Computed values

RuAu in P4/nmm by PET-OMat-S (machine-learned potential) (remark: without LO-TO splitting) => highest phonon wavenumber at q = 0 (without LO–TO splitting) 250 1/cm
Ni₂Zn₂Ge in P3̄m1 by SevenNet-0 (machine-learned potential) (remark: without LO-TO splitting) => highest phonon wavenumber at q = 0 (without LO–TO splitting) 241 1/cm
CaAg₃Si₂ in Cmmm by PET-OMAD-S (machine-learned potential) (remark: without LO-TO splitting) => highest phonon wavenumber at q = 0 (without LO–TO splitting) 318 1/cm
Ga₅P₄Sb in I4̄ by DFT-r2SCAN (remark: without LO-TO splitting) => highest phonon wavenumber at q = 0 (without LO–TO splitting) 380 1/cm